DFT (r2SCAN) run on Cl_N substitutional defect at the (10-12) twin boundary in WC-type TaN, most stable site, one solute atom per 0.69 nm² finished: r_min(Cl–Ta) measured from the solute = 2.36 Å, r_min(Cl–N) measured from the solute = 2.82 Å, net Bader charge of the Cl solute = -0.86 e, atomic volume of the Cl solute (Voronoi) = 13.2 Å3